First-principles data

compound	theory	maximum Ta-N bond length within the adsorbate [Å]	maximum C-N bond length within the adsorbate [Å]
Ta(N(CH3)2)2(NH3) adsorbed on N-terminated ε-TaN(10-11)	rev-vdW-DF2	2.25	1.48